Calculated properties

## F-terminated α-Al2O3(0001) (15.3 F/nm²), ligand transfer F* + BI3 → I* + BFI2, which hands I to a top Al atom (originally bonded to 3 O and 3 F), cell area 1.37 nm²
r2SCAN+rVV10 results
Bader charge of the reacting Al atom at the transition state: 2.59 e
Bader charge of the reacting F atom at the transition state: -0.91 e
Bader charge of the reacting B atom at the transition state: 0.99 e
Bader charge of the reacting I atom at the transition state: -0.44 e